{"compound": "Hf2Ta2Al3", "space_group": "P6/mmm", "method": "mBEEF", "density of states within about 0.2 eV of the Fermi level [states/eV per atom]": 0.664}
{"compound": "Cd₃MgO₄", "space_group": "Cmmm, no. 65", "method": "r2SCANh", "calculated band gap [eV]": 1.21}
{"compound": "GaNaSe₂", "space_group": "I4̄2d, no. 122", "method": "r²SCAN", "volume [Å³ per atom]": 26.4}
{"compound": "Sc2InN", "space_group": "R-3m", "method": "r²SCAN", "resistivity at 300 K [μΩ cm]": 20.0}
{"compound": "Pt₂Zr₃Hf", "space_group": "P4mm, no. 99", "method": "r²SCAN", "remark": "without LO-TO splitting", "top optical phonon [cm⁻¹]": 226}
{"compound": "ZrTaB4", "space_group": "P6/mmm", "system": "1 + 1 superlattice", "method": "WC", "density of states within about 0.4 eV of the Fermi level [states/eV per atom]": 0.233}
{"compound": "Ca4TiN4", "space_group": "P-1", "method": "r²SCAN", "remark": "without LO-TO splitting", "top optical phonon [cm⁻¹]": 717}
{"compound": "CeSeH", "space_group": "P6₃/mmc, no. 194", "method": "MACE-MPA-0 (machine-learned potential)", "volume [Å³ per atom]": 18.4}
{"compound": "Ga₃InAs₃Sb", "space_group": "Pm, no. 6", "method": "PBEsol", "bulk modulus [GPa]": 59}
{"compound": "Ag₃Mg₂Ca", "space_group": "P4/mmm, no. 123", "method": "HSE06", "calculated band gap [eV]": 0.00}
{"compound": "Ba2YPdO6", "space_group": "Fm-3m", "method": "MACE-MPA-0 (machine-learned potential)", "longitudinal speed of sound in a polycrystal [km/s]": 5.462, "transverse speed of sound in a polycrystal [km/s]": 2.972, "elastic Debye temperature [K]": 398.6}
{"compound": "MoSiSb", "space_group": "I4mm, no. 107", "method": "PBEsol", "elastic Debye temperature [K]": 422.2}
{"compound": "In₅Sr", "space_group": "F4̄3m, no. 216", "method": "LDA", "lowest optical phonon at the zone centre (negative if imaginary) [cm⁻¹]": 28.91}
{"compound": "GaKGeS₄", "space_group": "I4̄, no. 82", "method": "PBEsol+D3(BJ)", "volume [Å³ per atom]": 24.1}
{"compound": "SnAuSb", "space_group": "F4̄3m, no. 216", "method": "r2SCAN+rVV10", "calculated band gap [eV]": 0.00}
{"compound": "Cu₄K₄SeS₃", "space_group": "Imm2, no. 44", "system": "(010) biaxial strain, ε = +2.4%", "method": "PET-OMAD-S+D3(BJ) (machine-learned potential)", "lowest optical phonon at the zone centre (negative if imaginary) [cm⁻¹]": 67.58}
{"compound": "SnYCsCl₆", "space_group": "P312, no. 149", "method": "r²SCAN", "calculated band gap [eV]": 4.28}
{"compound": "MgC₂", "space_group": "P4₂/mnm, no. 136", "system": "(110) biaxial strain, ε = -0.8%", "method": "r²SCAN", "volume [Å³ per atom]": 12.6}
{"compound": "SrAs₂Se₂S₂", "space_group": "P1, no. 1", "method": "r²SCAN", "density [g/cm³]": 3.853, "mean distance to the nearest neighbour [Å]": 2.395, "lattice constant a [Å]": 5.714, "lattice constant b [Å]": 6.073, "lattice constant c [Å]": 6.246, "mean distance from S to its nearest neighbour [Å]": 2.246}
{"compound": "wurtzite BN", "system": "applied [112̄0]–[11̄00] shear of +0.75%", "method": "r²SCAN", "energy relative to the unstrained cell [meV/atom]": 0.436, "shear stress [GPa]": 3.155}
{"compound": "CaHN", "space_group": "Pnma, no. 62", "method": "PBEsol", "volume [Å³ per atom]": 11.0}
{"compound": "BaCs₂Cl₄", "space_group": "I4/mmm, no. 139", "method": "PBEsol", "remark": "without LO-TO splitting", "top optical phonon [cm⁻¹]": 228}
{"compound": "Sc₄As₃S", "space_group": "Cmmm, no. 65", "method": "optB86b-vdW", "remark": "doubtful: it includes the strain energy of another functional's geometry", "energy of formation [eV per atom]": -1.61}
{"compound": "Rb3ZnF6", "space_group": "P-1", "method": "r²SCAN", "bulk modulus [GPa]": 36}